* hexagonal Laves phase ZrOs2(11-20) surface: r²SCAN surface energy 2.8 J/m²